Simulation summary

We ran r2SCAN on MgCd3S4 [R3m] ((10-10)-plane biaxial strain: -4.5%) and found that its lowest zone-center optical phonon frequency (negative if imaginary) is 28.13 cm^-1.
We ran HSE06 on KLiMgTe2 [P3m1] and found that its calculated smallest direct gap is 2.652 eV, its orientationally averaged effective hole mass (harmonic average) is 0.649 m0, its polycrystalline shear modulus in the Voigt-Reuss-Hill approximation is 13.76 GPa, its VRH-averaged elastic modulus E is 34.41 GPa, its elastic stiffness coefficient c11 is 46.01 GPa and its elastic stiffness coefficient c12 is 17.04 GPa.